Crystal & Symmetry & System & Method & Remark & Result & experiment \\
\hline
YLuTaNbO$_8$ & P2 & - & r²SCAN & - & hole mass (harmonic mean over directions) 1.792 m_e; energy of mixing from Lu2TaNbO8 and Y2TaNbO8 in the P2 structure 0.747 meV/atom & - \\
oP10-FeB$_4$ & - & (010) surface, 5.3 Å slab & LDA & doubtful: it includes the strain energy of another functional's geometry & surface energy 4.52 J/m2 & - \\
NiPtO$_4$ (nickel platinum oxide) & P2/m & free-standing 2D crystal, 1 ML & rev-vdW-DF2 & - & calculated smallest direct gap 0.552 eV & - \\
delta-GaSe & P6$_3$mc & free-standing 2D crystal, 4-layer slab & LDA & doubtful & electron affinity 4.53 eV & GaSe (phase not stated): electron affinity = 3.35 eV \\
Fe4Co & I4/mmm & - & PBE & - & lattice constant a 2.840 Å; lattice constant c 14.30 Å; density 8.128 g/cm³; mean distance to the nearest neighbour 2.457 Å; shortest distance between two atoms 2.457 Å & - \\
TiMoCo intermetallic & Ima2 & (010) surface, 11.7 Å slab & r²SCAN & - & density of states within about 0.2 eV of the Fermi level 1.114 states/eV per atom & - \\
PtNiSi$_2$ (platinum nickel silicide) & Pmn2$_1$ & (100) surface, 3.5 Å slab & PBE & - & work function 4.54 eV & - \\
MgO & - & (110) film, about 8 Å thick, with Cd for the outermost Mg & PBE & - & ionization energy 5.23 eV & - \\
SrCaCu2Sb2 & P-3m1 & (11-20) surface, 6.8 Å film & PBE & - & mean distance to the nearest neighbour 2.753 Å; distance between the film's outermost nuclei 4.873 Å; shortest distance between two atoms 2.518 Å & - \\
NiCu$_2$ intermetallic & I4/mmm & (001) surface, 5.3 Å slab & MEAM (force field) & - & surface energy 1.39 J/m2 & - \\
Cd5STe4 & R3m & (11-20) surface, 9.2 Å film & r²SCAN & - & calculated smallest direct gap 1.750 eV & - \\
Ga16SbAs15 & I-43m & - & PBE & - & lattice constant a 11.59 Å & - \\